{"formula": "K₂ZnO₂(010) surface", "sg": "Ibam, no. 72", "xc": "r²SCAN+rVV10", "ionisation energy [eV]": 2.75}
{"formula": "CsRu2P2", "sg": "P4/mmm", "case": "(112) surface", "xc": "r²SCAN+rVV10", "E_surf [J/m^2]": 0.41}
{"formula": "MgPtSi", "sg": "Pnma, no. 62", "xc": "DFT (r2SCAN)", "density ρ [g/cm^3]": 8.56, "E_hull (compound itself excluded from the hull) [meV atom⁻¹]": 2, "atomization energy per atom [eV atom⁻¹]": 4.79, "D(EF) [per eV per atom]": 0.27}
{"formula": "ScMg₃", "sg": "I-43m, no. 217", "case": "H interstitial", "xc": "DFT (r2SCAN)", "Eb of one added H atom [eV]": 1.10, "change in cell volume induced by one extra hydrogen atom [Å³]": 1.2, "net cell magnetic moment change ΔM for one added H atom [μ_B]": 0.00}
{"formula": "Pt4AuInP", "sg": "P4/mmm", "case": "(001) surface", "xc": "DFT (r2SCAN)", "E_surf [J/m^2]": 0.96}
{"formula": "3C-GaN (20 µm thick, doping 2e15 cm⁻³)", "xc": "VASP (mBJ)", "breakdown voltage [V]": 2860, "electron drift velocity at breakdown [10⁷ cm/s]": 1.05}
{"formula": "BaAg₂S₂", "sg": "I4₁/amd, no. 141", "xc": "hybrid DFT (HSE06)", "calculated Eg [eV]": 3.12}
{"formula": "K₂SiAs₂", "sg": "Ibam, no. 72", "xc": "r²SCAN+rVV10", "atomic volume [A^3/atom]": 29.0}
{"formula": "RbLiO", "sg": "P4/nmm", "xc": "optB86b-vdW", "exfoliation energy [meV Å⁻²]": 14.9}
{"formula": "Ni3Ag2Ge", "sg": "P-1", "case": "no spin", "xc": "r²SCAN+rVV10", "atomic volume [A^3/atom]": 13.2}
{"formula": "BP:Be ([Be] = 10^18.4 cm⁻³, growth temperature 1100 °C, anion share 1)", "xc": "Our DFT code (r²SCAN)", "base-10 logarithm of the hole concentration per cm³": 18.17, "base-10 logarithm of the compensating charge per cubic centimeter": 14.14, "supersaturation (μ − μ_sat) [eV]": 0.0595}
{"formula": "Cd₂OF₂", "sg": "P-3m1, no. 164", "xc": "hybrid DFT (HSE06)", "calculated Eg [eV]": 2.34}
{"formula": "Sb₃TeI₇(0001) surface", "sg": "P3m1, no. 156", "xc": "r²SCAN+rVV10", "EA (semi-local DFT) [eV]": 4.31, "depth of the valence band maximum below the vacuum level in semilocal DFT [eV]": 5.98}
{"formula": "B2 ScAg", "sg": "Pm-3m", "case": "(110) surface", "xc": "DFT-PBE", "E_surf [J/m^2]": 1.13}
{"formula": "Mo₂AlB₂(110) surface", "sg": "P4/mbm, no. 127", "xc": "RPBE", "RPBE E_ads(N₂, molecular) [eV]": -1.27}
{"formula": "GaP with 1×10¹³ cm⁻³ Be at +0.6% strain", "xc": "effective-mass theory with HSE06 parameters and dopant level", "binding energy (BE) [meV]": 44.5}